At the r²SCAN level, B3N2P (I-4m2, No. 119) (at 9 gigapascals) shows a change in volume of -3.037 %.
At the r²SCAN level, AlB2N3 (P63mc, No. 186) (at 12 gigapascals) shows a change in volume of -3.735 %.
According to r²SCAN, Mg5ZnO6 (P4/mmm, No. 123) (at 4.5 gigapascals) has a change in volume of -2.425 %.
According to r²SCAN, MgZnSe2 (P-4m2, No. 115) (at 2 gigapascals) has a change in volume of -3.139 %.
At the r²SCAN level, In3Al2AsSb4 (R3m, No. 160) (at 4.5 gigapascals) shows a change in volume of -7.271 %.
At the r²SCAN level, AlBN2 (R3m, No. 160) (at 3 gigapascals) shows a change in volume of -1.128 %.
According to r²SCAN, Sc3AlN4 (I4/mmm) (at 2.5 GPa) has a change in volume of -1.100 %.
According to r²SCAN, Ca3Ga2O6 (I4/mmm) (at 3 GPa) has a change in volume of -2.027 %.